MS-B86bl run on HfBi2 (space group P4/nmm) finished: volume = 26.7 Å³/atom
r2SCAN run on Mg₂TiVIr₂Zn₂ (space group P4̄m2), 1 + 1 superlattice finished: formation energy = -0.42 eV/atom
PET-MAD-S 1.6 (machine-learned potential) run on FrCdAs (space group P6̄m2) finished: shear modulus (Hill average) = 13.91 GPa, Young's modulus (Hill average) = 35.57 GPa, elastic constant C11 = 59.33 GPa, elastic constant C12 = 23.90 GPa, elastic constant C13 = 10.60 GPa, elastic constant C33 = 40.59 GPa
HSE06 run on SiGeO4 (space group P2221), 2 + 2 superlattice finished: calculated band gap = 6.56 eV
MACE-MPA-0 (machine-learned potential) run on ZrNbVMn (space group P4/mmm), 1 + 1 superlattice finished: shear modulus (Hill average) = 31.37 GPa, Young's modulus (Hill average) = 88.04 GPa, elastic constant C11 = 191.0 GPa, elastic constant C12 = 153.9 GPa, elastic constant C13 = 127.5 GPa, elastic constant C33 = 175.0 GPa
rev-vdW-DF2 run on TiVMo2Se4Te4 (space group P3m1), 2 + 2 superlattice finished: density of states within about 0.4 eV of the Fermi level = 0.465 states/eV per atom, spin polarisation near the Fermi level = -9.90 %, largest spin moment on one atom = 0.807 μB
PET-OMat-S (machine-learned potential) run on Hf₄Co₂NiPd (space group Pmm2), 2 + 2 superlattice finished: formation energy = -0.49 eV/atom
TASK run on ordered Mo₀.₅W₀.₅IrCo₂ (space group Amm2), 1 + 1 superlattice (remark: doubtful) finished: density of states within about 0.4 eV of the Fermi level = 0.692 states/eV per atom, spin polarisation near the Fermi level = -18.49 %, largest spin moment on one atom = 1.396 μB
HSE06+BSE run on ordered BaZr₀.₅Ti₀.₅O₃ (space group Cmcm), 2 + 2 superlattice finished: binding energy of the lowest direct exciton = 0.654 eV, refractive index at 589 nm with excitons = 2.348
SevenNet-l3i5 (machine-learned potential) run on LaYTa₂O₈ (space group Cm), 1 + 1 superlattice finished: elastic Debye temperature = 400.2 K
LDA run on Ni2B (space group I4/mcm) (remark: doubtful: it includes the strain energy of another functional's geometry) finished: formation energy = -0.34 eV/atom [lab value: formation enthalpy -63.8 kJ/mol, or -0.22 eV/atom (tetragonal, 298 K)]
PBEsol run on Ni₄SnBiSb₂ (space group Pmm2), 2 + 2 superlattice finished: formation energy = -0.14 eV/atom